DFT results

Within PET-OMat-S (machine-learned potential), GaIn3S3Se in Pm ((001)-plane biaxial strain: -1%) is found to have a lowest optical phonon at the zone centre (negative if imaginary) of 43.56 cm⁻¹.
chalcostibite CuS2Sb ((001)-plane biaxial strain: -2.4%) was studied in PET-OMat-S+D3(BJ) (machine-learned potential), where its energy relative to the unstrained cell equals 7.162 meV/atom and its mean in-plane stress, positive in tension equals -2.424 GPa.
Within r2SCAN+SOC, ordered Ta2W0.5Mo0.5 in Amm2 is found to have a volume of 17.2 Å³/atom.
Al2PSb in Pmc21 was studied in DFT (r2SCAN) (remark: without LO-TO splitting), where its top optical phonon equals 422 cm-1.
Within DFT (LDA), ordered Sc0.5In0.5N in P4/nmm (remark: doubtful: the gap is so narrow that the bands may be inverted) is found to have a mean electron mass of 0.28 m_e.
Al3CuHf3Si2 in P-62m was studied in TPSS, where its volume equals 16.1 Å³/atom.
Experiment gives unstrained HfZr2 (phase not stated) a band gap of 0 eV (a metal, no gap). Within hybrid DFT (HSE06), HfZr2 in P6/mmm ((0001)-plane biaxial strain: -1%) is found to have a calculated band gap of 0.00 eV.
CoPdNi4 in Cmmm (+2.25% biaxial strain in the (001) plane, other dimensions held) was studied in hybrid DFT (HSE06) (remark: doubtful: the cell isn't fully relaxed), where its net moment equals 1.02 μB/atom.